Computed values

| Compound | Space group | System | Theory | Remark | Result |
|---|---|---|---|---|---|
| wurtzite-type GaN | - | (0001) thin film under -3% epitaxial strain, equal biaxial, single domain | r2SCAN+rVV10 | - | e33^clamped-ion -0.96 C/m²; ionic contribution to the piezoelectric coefficient e33 1.45 C/m²; clamped-ion elastic constant C33 526 GPa |
| Si(111), with one H on each top Si atom | - | reaction Si-H* + AlMe2(OiPr) → Si-AlMe(OiPr)* + CH4 (ligand exchange on a hydrogen-ended surface), 1.15 nm² cell | r2SCAN+rVV10 | - | d_Al–Si (newly formed bond, final state) 2.44 Å |
| Si-Si bond cleavage in Si(SiH3)(OH)F-SiH3 (a cluster model of silicon) by HF in aqueous solution | - | associative pathway, 3 additional explicit waters, etchant concentration 1 mol/L | DLPNO-CCSD(T)/CBS//B3LYP-D4 plus ωB97M-V/SMD solvation | this method missed its lab check; in ωB97M-V/SMD it lies below a neighboring minimum, so is no barrier from that side | ΔG‡ for H transfer via TS3 measured from the separated reactants at 25 °C 62.8 kJ/mol |
| gas-to-solid reaction forming one Mo(s) from MoCl5(g) and 5/2 SiH4(g), with 5/2 SiCl2(g) and 5 H2(g) as by-products | - | - | ωB97M-V with measured sublimation enthalpies | this method missed its lab check | ΔrH(298 K) -1.49 eV |
| β-Si3N4(0001) with 6.0 NH2 and 6.0 NH per nm² | - | etch step (*N)2(*NH)SiBr + HF(g) → (*N)2(*NH)SiF + HBr(g) (HF replacing Br), 1.50 nm² cell | r2SCAN+rVV10 | - | ZPE(TS) − ZPE(adsorbed reactant) -0.04 eV; ZPE correction to ETS (referenced to the separated reactants) 0.03 eV; zero-point vibrational energy (ZPVE) correction to the pre-reaction adsorption energy 0.06 eV; change in zero-point energy from isolated reactants to isolated products -0.03 eV |
| Ge–Ge bond rupture on HF2⁻ attack in aqueous medium (germanium represented by the cluster GeF3–GeH3) | - | microsolvated by 3 extra waters, 1 mol/L etchant, associative route, not the most favorable path found | r2SCAN-D4/SMD//B3LYP-D4 | this method missed its lab check; rough, as a constrained structure stands in for a saddle; ωB97M-V's barriers for Ge and SiGe are far above those from measured etch rates | Gibbs energy of activation at 25 °C taken as the largest increase from the reactants or any preceding minimum 114.7 kJ/mol |
| amorphous 4:1:1 indium-gallium-zinc oxide | - | In atom (bonded to 5 O; to 6 O without the defect; 3.71 Å from the defect) at an O vacancy (charge +2; the missing O was bonded to 2 In and 2 Zn; nearest metals In at 2.0 Å, Zn at 2.4 Å, In at 2.7 Å, Zn at 2.8 Å and In at 3.4 Å) | r²SCAN | such values missed their lab check, which had only other elements; a learned potential made the glass; includes a lasting rearrangement of the glass; the sign means little, as η is near 1 | quadrupole coupling constant C_Q of ¹¹⁵In -101 MHz; EFG asymmetry parameter η 0.95 |
| α-cristobalite SiO2(101) surface with 4.9 single silanol groups per nm² | - | surface O atom (bonded to Si, and to Sn of the adsorbate; 0.4 Å below the adsorbate-free surface's top heavy atom) beside the adsorbed product of the step O-Sn(NMe2)3* + H → O-Sn(NMe2)2(NMeCH2)* + H2 (earlier: Sn(NMe2)4 binds at O-H and loses NMe2 as HNMe2), surface coverage 0.61 nm⁻² | PBEsol ΔSCF on r2SCAN+rVV10 geometries | its lab check passed, but had no case like this; the product may have lower forms | O 1s binding energy (referenced to the vacuum level of the adsorbate-free surface, calibrated to one measured line) 537.01 eV; O 1s chemical shift referenced to the substrate's own O 1s line -0.93 eV |
| rearranged form of amorphous InGaZnO4 with OH | - | recoil ejection of OH from the surface, T = 0 K, supercell area 1.16 nm², outward normal recoil of the whole OH species, with its O atom 1.33 Å deeper than the topmost atom and 1 O–Ga bond to the surface | r2SCAN molecular dynamics | not checked against measurements; a learned potential made the glass; the threshold for a recoil of one of its atoms alone could be quite different | threshold energy for recoil ejection 5.27 eV; recoil-threshold to frozen-atom-removal energy ratio 1.15 |
| cubic CaPtSi | P213, no. 198 | at the r2SCAN equilibrium geometry | r2SCAN + Boltzmann transport with a constant mean free path | this method missed its lab check | ordinary RH (295 K, B → 0) 9.12 ×10⁻¹⁰ m³/C |
| rock-salt scandium monosulfide | Fm-3m, no. 225 | at the r2SCAN equilibrium geometry | r2SCAN + Boltzmann transport with a constant mean free path | not checked against measurements | Δρ⊥/ρ0 (orbital, averaged over three axes, Bλ = 100 T·nm) 0.76 %; Δρ⊥/ρ0 (orbital, averaged over three axes, Bλ = 1000 T·nm) 11 %; ordinary (orbital) longitudinal magnetoresistance averaged over three axes at a field–mean-free-path product of 100 T nm 0.49 %; ordinary (orbital) longitudinal magnetoresistance averaged over three axes at a field–mean-free-path product of 1000 T nm 3.8 % |
| cleavage of adsorbed SiCl2OCH(CH2N(CH3)2)(CH3) into surface-bound 1-dimethylamino-2-propoxide and SiCl2 fragments on Ni/Si-terminated NiSi(111) | - | dmap: 1-dimethylamino-2-propoxide | optB88-vdW//rev-vdW-DF2 | not checked against measurements | reaction energy at infinite separation of the adsorbed species -0.30 eV |
| the gas-phase dissociative ionization e⁻ + SnH2(NCMe) → SnH(NCMe) + H⁺ + 2 e⁻ | - | NCMe: acetonitrile | r2SCAN-D4//ωB97X-D3(BJ) | not checked against measurements | reaction threshold energy from thermochemistry at 0 K 16.21 eV |
| one Co atom coadsorbed with 0.25 monolayer of I on Cu(100) | - | - | r2SCAN+rVV10 | the added element's arrangement is assumed | minimum adatom–Cu distance in the ground-state adsorption geometry 2.45 Å; elevation above the unadsorbed surface's outermost atom at the energetically lowest site -0.41 Å; Bader charge at the preferred adsorption site 0.36 e; absolute value of the Hirshfeld-projected spin moment on the adatom, most stable site 1.93 Bohr magnetons |
| V_O near the a-HfO2/a-InGa3Zn2O8 interface | - | 1.7 Å into the amorphous InGa3Zn2O8 from interface 2, total charge +1, reaction: H in the O vacancy → the vacancy + H on a nearby anion | HISS | one path at one site in one model; more than one step, with one saddle converged; not checked against measurements | forward activation energy 1.21 eV; energy of the transition state relative to the final state 1.46 eV |
| orthorhombic RhSi (rhodium silicide) | Pnma, no. 62 | H_i migration, quantum tunneling not included, direction of highest diffusivity, approximately isotropic | PBEsol + harmonic transition-state theory on rescaled r2SCAN geometries and vibrations | not checked against measurements | log₁₀ D (D in m²/s) at 100 °C -11.7; log₁₀ D (D in m²/s) at 400 °C -9.2; log₁₀ D (D in m²/s) at 800 °C -8.2; diffusion activation energy Q (from the slope of the Arrhenius plot at 400 °C) 0.40 eV; log₁₀[D₀/(m² s⁻¹)] at 400 °C -6.2 |